compound  symmetry  method  remark  ΔH_f [eV atom⁻¹]
Lu3TaN4  Cmmm  PET-OMAD-S (machine-learned potential)  -  -1.6
AgCuHgGeSe4  I-4  WC  doubtful: it includes the strain energy of another functional's geometry  -0.2
Zr₂CuZn  #123  TPSS  -  -0.2
Ta₂W₃IrAl₂  #99  vdW-DF-cx  doubtful: it includes the strain energy of another functional's geometry  -0.1
GeSn₂S₅Se  #156  LDA  -  -0.5
Eu₄SeTe₃  #166  PBEsol  -  -1.8
Be₂GeTiP₄  #82  MACE-MPA-0 (machine-learned potential)  -  -0.2
MgLaAuP2  P3m1  PET-OMAD-S (machine-learned potential)  -  -1.0
Sc₃Co₆CdIn₂  #12  rev-vdW-DF2  doubtful: it includes the strain energy of another functional's geometry  -0.2
CaVSb2  R3m  optB86b-vdW  doubtful: it includes the strain energy of another functional's geometry  -0.3
NbZr₅C₆  #164  SG4  -  -0.9
Zn₂SeTe  #115  PET-OMAD-S (machine-learned potential)  -  -0.5
Sn₄SiGe₅  #44  r2SCAN  -  0.1
La₃LuCo₄Si₄  #107  r2SCAN  -  -0.6
FrLaO₂  #194  r2SCAN  -  -2.7
D019 WIr₃  #194  r2SCAN  -  -0.4